We ran HSE06 (partly with r2SCAN force constants) + T-matrix and Boltzmann transport on Cu on B's site in BN [F-43m] (charge -2, no free-carrier scattering, 1e20 defects/cm³) (remark: the same calculation in r2SCAN missed its lab check on dopants that give free carriers; the defect's scattering is probably a little low; from a small supercell, whose images affect the defect strongly) and found that its phonon thermal conductivity at 300 K with defect-induced force-constant changes but no mass difference is 494 W m-1 K-1.
We ran r2SCAN + T-matrix and Boltzmann transport on Fe at the Sn position in cassiterite (stannic oxide) (charge +1, 3 unpaired electrons, no free-carrier scattering, 1e20 defects/cm³, averaged over directions) (remark: this method missed its lab check on dopants that give free carriers; the defect's scattering is probably a little low; leaves out scattering by the defect's spin or reorientation; the change in the bonds probably reaches beyond the atoms calculated) and found that its phonon thermal conductivity at 300 K with defect-induced force-constant changes but no mass difference is 39.3 W m-1 K-1.
We ran PBEsol (partly with r2SCAN force constants) + T-matrix and Boltzmann transport on interstitial Li in zinc-blende GeSi [F-43m] (ordered model, charge +1, no free-carrier scattering, 1e20 defects/cm³) (remark: the same calculation in r2SCAN missed its lab check on dopants that give free carriers; the real, disordered material conducts heat much less well) and found that its lattice thermal conductivity κL at 300 K with the defect modeled as a massless force-constant perturbation is 90.8 W m-1 K-1.
When Si at the In position in rhombohedral IGZO [R3m, no. 160] (ordered model, charge +1, no free-carrier scattering, averaged over directions) is calculated with PBEsol (partly with r2SCAN force constants) + T-matrix and Boltzmann transport (remark: the same calculation in r2SCAN missed its lab check on dopants that give free carriers; the defect's scattering is probably a little low; the real, disordered material conducts heat much less well), the 300 K lattice thermal conductivity at a defect density of 1E17 cm-3 is 23.2 W m-1 K-1, the κL at 300 K with 1 × 10¹⁸ defects/cm³ is 23.2 W m-1 K-1, the lattice heat conductivity for 1 × 10¹⁹ defects per cubic centimeter at 300 K is 22.9 W m-1 K-1, the lattice thermal conductivity κL (300 K, 1e20 defects/cm³) is 20.6 W m-1 K-1 and the lattice thermal conductivity (LTC) with 1 × 10^21 defects/cm^3 at T = 300 K is 13.2 W m-1 K-1.
We ran r2SCAN + T-matrix and Boltzmann transport on an As interstitial defect in cubic diamond (carbon) (charge +2, 1 unpaired electron, no free-carrier scattering) (remark: this method missed its lab check on dopants that give free carriers; leaves out scattering by the defect's spin or reorientation; rough, as it's largely extrapolated to long waves) and found that its lattice thermal conductivity (LTC) with 1 × 10^21 defects/cm^3 at T = 300 K is 114 W m-1 K-1.
We ran HSE06 (partly with r2SCAN force constants) + T-matrix and Boltzmann transport on an As interstitial defect in beta-carborundum (charge +1, 2 unpaired electrons, no free-carrier scattering, 1e20 defects/cm³) (remark: the same calculation in r2SCAN missed its lab check on dopants that give free carriers; the defect's scattering is probably a little low; leaves out scattering by the defect's spin or reorientation; may not be converged in the phonon mesh; rough, as a distortion around the defect is nearly unstable) and found that its lattice thermal conductivity κL at 300 K with the defect modeled as a massless force-constant perturbation is 178 W m-1 K-1.
When Ir at the Al position in aluminium nitride (charge +2, no free-carrier scattering, 1e20 defects/cm³) is calculated with HSE06 (partly with r2SCAN force constants) + T-matrix and Boltzmann transport (remark: the same calculation in r2SCAN missed its lab check on dopants that give free carriers; the defect's scattering is probably a little low; from a small supercell, whose images affect the defect strongly), the lattice thermal conductivity perpendicular to the c axis at 300 K is 96.5 W m-1 K-1 and the lattice contribution to the thermal conductivity in the c direction at 300 K is 99.7 W m-1 K-1.
When Hg on Ga's site in wurtzite GaN [P63mc] (charge -1, no free-carrier scattering, 1e20 defects/cm³, averaged over directions) is calculated with HSE06 (partly with r2SCAN force constants) + T-matrix and Boltzmann transport (remark: the same calculation in r2SCAN missed its lab check on dopants that give free carriers; the defect's scattering is probably a little low; from a small supercell, whose images affect the defect strongly), the phonon thermal conductivity at 300 K with defect-induced force-constant changes but no mass difference is 140 W m-1 K-1.
We ran HSE06 (partly with r2SCAN force constants) + T-matrix and Boltzmann transport on Er at the Ga position in beta-gallia [C2/m, no. 12] (octahedral Ga site, neutral, 1e20 defects/cm³, averaged over directions) (remark: the same calculation in r2SCAN missed its lab check) and found that its lattice thermal conductivity at 300 K with a boundary scattering length of 20 nm is 4.96 W m-1 K-1, its lattice thermal conductivity at 300 K with a boundary scattering length of 100 nm is 7.28 W m-1 K-1 and its lattice thermal conductivity at 300 K with a boundary scattering length of 1000 nm is 10.4 W m-1 K-1.
When Sb at the In position in indium(III) phosphide (charge +1, 1 unpaired electron, no free-carrier scattering) is calculated with HSE06 (partly with r2SCAN force constants) + T-matrix and Boltzmann transport (remark: the same calculation in r2SCAN missed its lab check on dopants that give free carriers; the defect's scattering is probably a little low; leaves out scattering by the defect's spin or reorientation; from a small supercell, whose images affect the defect strongly), the 300 K lattice thermal conductivity at a defect density of 1E17 cm-3 is 70.1 W m-1 K-1, the κL at 300 K with 1 × 10¹⁸ defects/cm³ is 61.3 W m-1 K-1, the lattice heat conductivity for 1 × 10¹⁹ defects per cubic centimeter at 300 K is 41.8 W m-1 K-1, the lattice thermal conductivity κL (300 K, 1e20 defects/cm³) is 22.2 W m-1 K-1 and the lattice thermal conductivity (LTC) with 1 × 10^21 defects/cm^3 at T = 300 K is 8.02 W m-1 K-1.
We ran HSE06 (partly with r2SCAN force constants) + T-matrix and Boltzmann transport on Si on O's site in alpha-Al2O3 [R-3c] (charge +4, Si relaxed off the site, like an interstitial beside a vacancy, no free-carrier scattering, 1e20 defects/cm³) (remark: the same calculation in r2SCAN missed its lab check on dopants that give free carriers; the defect's scattering is probably a little low) and found that its lattice thermal conductivity perpendicular to the c axis at 300 K is 23.7 W m-1 K-1 and its lattice contribution to the thermal conductivity in the c direction at 300 K is 24.6 W m-1 K-1.
We ran r2SCAN + T-matrix and Boltzmann transport on a Fe interstitial defect in germanium (charge +1, 3 unpaired electrons, no free-carrier scattering, 1e20 defects/cm³) (remark: this method missed its lab check on dopants that give free carriers; leaves out scattering by the defect's spin or reorientation; rough, as its electronic state depends on the k-points; rough, as an atom is too loosely held to be harmonic) and found that its lattice thermal conductivity κL at 300 K with the defect modeled as a massless force-constant perturbation is 35.1 W m-1 K-1.
When a substitutional Pt impurity in elemental silicon (neutral) is calculated with r2SCAN + T-matrix and Boltzmann transport (remark: this method missed its lab check; rough, as its electronic state depends on the k-points; rough, as an atom is too loosely held to be harmonic), the 300 K lattice thermal conductivity at a defect density of 1E17 cm-3 is 157 W m-1 K-1, the κL at 300 K with 1 × 10¹⁸ defects/cm³ is 134 W m-1 K-1, the lattice heat conductivity for 1 × 10¹⁹ defects per cubic centimeter at 300 K is 82.1 W m-1 K-1, the lattice thermal conductivity κL (300 K, 1e20 defects/cm³) is 27.8 W m-1 K-1 and the lattice thermal conductivity (LTC) with 1 × 10^21 defects/cm^3 at T = 300 K is 4.90 W m-1 K-1.
We ran HSE06 (partly with r2SCAN force constants) + T-matrix and Boltzmann transport on N at the O position in bromellite (beryllia) (charge -1, no free-carrier scattering, averaged over directions) (remark: the same calculation in r2SCAN missed its lab check on dopants that give free carriers; the defect's scattering is probably a little low; the change in the bonds probably reaches beyond the atoms calculated) and found that its 300 K lattice thermal conductivity at a defect density of 1E17 cm-3 is 382 W m-1 K-1, its κL at 300 K with 1 × 10¹⁸ defects/cm³ is 382 W m-1 K-1, its lattice heat conductivity for 1 × 10¹⁹ defects per cubic centimeter at 300 K is 375 W m-1 K-1, its lattice thermal conductivity κL (300 K, 1e20 defects/cm³) is 325 W m-1 K-1 and its lattice thermal conductivity (LTC) with 1 × 10^21 defects/cm^3 at T = 300 K is 192 W m-1 K-1.
When Sb on Ga's site in zinc-blende GaAs [F-43m] (neutral) is calculated with r2SCAN + T-matrix and Boltzmann transport (remark: this method missed its lab check; rough, as its electronic state depends on the k-points), the 300 K lattice thermal conductivity at a defect density of 1E17 cm-3 is 42.2 W m-1 K-1, the κL at 300 K with 1 × 10¹⁸ defects/cm³ is 39.5 W m-1 K-1, the lattice heat conductivity for 1 × 10¹⁹ defects per cubic centimeter at 300 K is 30.0 W m-1 K-1, the lattice thermal conductivity κL (300 K, 1e20 defects/cm³) is 15.7 W m-1 K-1 and the lattice thermal conductivity (LTC) with 1 × 10^21 defects/cm^3 at T = 300 K is 4.97 W m-1 K-1.
We ran HSE06 (partly with r2SCAN force constants) + T-matrix and Boltzmann transport on As at the O position in magnesia (charge +1, 2 unpaired electrons, no free-carrier scattering, 1e20 defects/cm³) (remark: the same calculation in r2SCAN missed its lab check on dopants that give free carriers; the defect's scattering is probably a little low; leaves out scattering by the defect's spin or reorientation) and found that its lattice thermal conductivity at 300 K with a boundary scattering length of 20 nm is 14.3 W m-1 K-1, its lattice thermal conductivity at 300 K with a boundary scattering length of 100 nm is 20.6 W m-1 K-1 and its lattice thermal conductivity at 300 K with a boundary scattering length of 1000 nm is 27.0 W m-1 K-1.
We ran r2SCAN + T-matrix and Boltzmann transport on Sb on Ga's site in zinc-blende GaP [F-43m] (charge +2, no free-carrier scattering, 1e20 defects/cm³) (remark: this method missed its lab check on dopants that give free carriers; the defect's scattering is probably a little low) and found that its lattice thermal conductivity at 300 K with a boundary scattering length of 20 nm is 6.56 W m-1 K-1, its lattice thermal conductivity at 300 K with a boundary scattering length of 100 nm is 15.3 W m-1 K-1 and its lattice thermal conductivity at 300 K with a boundary scattering length of 1000 nm is 33.5 W m-1 K-1.
We ran HSE06 (partly with r2SCAN force constants) + T-matrix and Boltzmann transport on Mg on Si's site in β-Si3N4 [P63/m] (neutral, 2 unpaired electrons, averaged over directions) (remark: the same calculation in r2SCAN missed its lab check; leaves out scattering by the defect's spin or reorientation; this method makes the pure crystal's conductivity far too high; the force constants are rough) and found that its 300 K lattice thermal conductivity at a defect density of 1E17 cm-3 is 204 W m-1 K-1, its κL at 300 K with 1 × 10¹⁸ defects/cm³ is 197 W m-1 K-1, its lattice heat conductivity for 1 × 10¹⁹ defects per cubic centimeter at 300 K is 156 W m-1 K-1 and its lattice thermal conductivity κL (300 K, 1e20 defects/cm³) is 72.1 W m-1 K-1.
When Sn at the Hf position in monoclinic hafnium dioxide (neutral, 1e20 defects/cm³, averaged over directions) is calculated with r2SCAN + T-matrix and Boltzmann transport (remark: this method missed its lab check; the host's anharmonic force constants fit less well than usual), the lattice thermal conductivity at 300 K with defect scattering from the mass difference only is 12.8 W m-1 K-1 and the phonon thermal conductivity at 300 K with defect-induced force-constant changes but no mass difference is 12.4 W m-1 K-1.